WMo$_{2}$S$_{14}$ [#5] by HSE06+D3 => calculated E$_{gap}$ 2.35 eV